Simulation summary

Formula  Case  Functional  Remark  ΔE$_{seg}$ of the lowest-energy segregation site vs. the most stable bulk Mo site (negative = favourable) [eV]
Al at the Σ7 (321)[-111] symmetric tilt grain boundary in bcc Mo  1.08 solute atoms per nm²  DFT (PBEsol)  the same calculation in r2SCAN missed its lab check  -0.34